First-principles data

At the PBEsol level, the (11-20) surface plane of RbLi2SbBr6 (space group R-3) (thickness t = 10.3 Å) shows an electron affinity of 3.84 eV.
At the LDA level, the (10-10) surface plane of SnGe (tin germanide) (space group P6_3mc) (3.7-Å-thick slab passivated with hydrogen) shows an electron affinity of 3.71 eV.
At the r²SCAN level, the (0 1 0) surface plane of Al2PN (space group Cm) (thickness t = 5.2 Å) shows an electron affinity of 3.59 eV.
According to LDA, the (0 1 0) surface plane of Cu2ZnSiSSe3 (space group Cm) (thickness t = 15.4 Å) has an electron affinity of 4.60 eV.